When CoMoP2 (P6_3/mmc) is calculated with DFT (PBEsol) (remark: doubtful), the density of states within about 0.2 eV of the Fermi level is 0.460 states/eV per atom.
When Ta2WAl (P4/mmm) is calculated with HSE12s, the density of states within about 0.4 eV of the Fermi level is 0.419 states/eV per atom.
When a Se_In center in In2S3 (R-3c) (6.25% Se doping) is calculated with HSE06 hybrid DFT (remark: doubtful: the moment doesn't fit the electron count, so bands are partly filled on this k-mesh), the calculated widest gap near the Fermi level is 1.690 eV, the calculated gap between filled and empty levels is 0.000 eV, the net spin moment of the cell is 0.750 μB and the largest spin moment on one atom is 0.244 μB. Measurements on undoped In2S3 (I41/amd) find a band gap of 2.1 eV.
When UB2C (R-3m) is calculated with DFT (PBEsol), the lattice constant a is 6.497 Å and the lattice constant c is 10.53 Å. Experimentally, it has a = 6.537, c = 10.784 Å (β, rhombohedral, powder x-ray diffraction).